Calculated properties

According to HSE06+D3(BJ), Br4ICl3 in Imm2 (remark: doubtful: it relaxed to a cell whose proportions differ from the given one's by over 8%) has a calculated band-gap energy of 2.4 eV.

At the rVV10 level, Br4PbZn in #10 shows a calculated band-gap energy of 2.2 eV.

According to DD-RSH-CAM, C5Ge3Ti2 in #160 has a calculated band-gap energy of 1.5 eV.

At the HSE06 hybrid DFT level, OSSc2 in #166 shows a calculated band-gap energy of 0.0 eV.

According to HISS, Be3HgS3Te in #160 has a calculated band-gap energy of 0.0 eV.

According to MVS, H2HfSe in #31 has a calculated band-gap energy of 0.6 eV.

According to SG4, AlCu3In2O6 in #12 has a calculated band-gap energy of 0.7 eV.

According to HSE06 hybrid DFT, Sc4Se3STe2 in C2 (-1% biaxial strain in the (010) plane) has a calculated band-gap energy of 1.4 eV.

At the HSE06 hybrid DFT level, Sn2Mn2S3Te in Pm shows a calculated band-gap energy of 1.6 eV.

According to HSE06 hybrid DFT, AgScZr2 in #25 (same cell size and shape as MgScZr2) has a calculated band-gap energy of 0.0 eV.

At the HISS level, HfRh9V2 in #164 shows a calculated band-gap energy of 0.0 eV.

According to DFT (PBEsol), γ-CuBr in F-43m has a calculated band-gap energy of 0.4 eV. Measurements on CuBr (F-43m) find a band gap of 2.99 eV (zincblende).

According to DFT-LDA, AlAsTe2 in R3m has a calculated band-gap energy of 0.0 eV.

According to PBEsol+DMFT, AlCoNbNi in #216 has a calculated band-gap energy of 0.0 eV.

According to r2SCAN+SOC, Hf2In3Mg in #10 has a calculated band-gap energy of 0.0 eV.

According to GW (G0W0@HSE06), B2Cl3I3 in #6 (1.5 GPa) has a calculated band-gap energy of 5.4 eV.

According to vdW-DF3-opt2, AlOSr3 in #221 has a calculated band-gap energy of 0.0 eV.

According to HSE06+D3(BJ), GaBNAs in P-6m2 (at 0.5 GPa) has a calculated band-gap energy of 0.3 eV.

At the HSE06 hybrid DFT level, BeCaSe2 in #122 shows a calculated band-gap energy of 3.3 eV.

At the WC level, ScAlN2 in Pmmn (-1.5% uniaxial strain along [100]) shows a calculated band-gap energy of 0.7 eV.

At the TM level, Ba4SSr2Te5 in #8 shows a calculated band-gap energy of 1.6 eV.

At the r2SCAN+D3(BJ)-ATM level, O5SeSrZn in #15 shows a calculated band-gap energy of 1.6 eV.

At the M06-SX level, HgMg4S2Se3 in #160 (+2.4% shear deformation between [11-20] and [0001]) shows a calculated band-gap energy of 1.9 eV.

According to DFT-LDA, blue gold (AuIn2) (uniaxially strained by -1.6% along [111]) has a calculated band-gap energy of 0.0 eV. In the lab, unstrained AuIn2 (Fm-3m) shows a band gap of 0 eV (a metal, no gap).

According to HSE06 hybrid DFT, AuZn3 in P63/mmc (on the lattice of PdZn3) has a calculated band-gap energy of 0.0 eV. Experimentally, unstrained AuZn3 (primitive cubic, Pm-3n) has a band gap of 0 eV (a metal, no gap).

At the HSE06 hybrid DFT level, O6TiZn2Zr in #146 shows a calculated band-gap energy of 4.9 eV.

According to TASK, AsCl5Cs2 in #107 has a calculated band-gap energy of 4.2 eV.

At the HSE06 hybrid DFT level, Br4PbSr in #10 shows a calculated band-gap energy of 4.1 eV.

According to r2SCAN meta-GGA, AlLaZnIn2 in I-4m2 (on the lattice of MgLaZnIn2) has a calculated band-gap energy of 0.0 eV.

At the DFT-LDA level, GeNb2Sc2Sn in #74 shows a calculated band-gap energy of 0.0 eV.

At the DFT-LDA level, InGa5P3Sb3 in P3m1 (at 2 GPa) shows a calculated band-gap energy of 0.0 eV.

At the vdW-DF3-opt1 level, CdMgO6Pt2 in #146 shows a calculated band-gap energy of 1.0 eV.